First-principles data

* BaCN₂ (R3̄c): TASK calculated excess of the least direct gap over the band gap in TASK 0.01 eV
* O₁₀Si₂Zn₅ (C222₁): TASK calculated excess of the least direct gap over the band gap in TASK 0.03 eV
* O₆SiZn₃ (C222₁): TASK calculated excess of the least direct gap over the band gap in TASK 0.03 eV
* orthorhombic GeMgN₂: TASK calculated excess of the least direct gap over the band gap in TASK 0.00 eV